First-principles data

We ran r2SCAN+rVV10 on CdMgSiS4 in #82 and found that its formation energy is -1.0 eV/atom. We ran r²SCAN on ordered Zr0.25Ti0.75O2 in #13 and found that its formation energy is -3.4 eV/atom.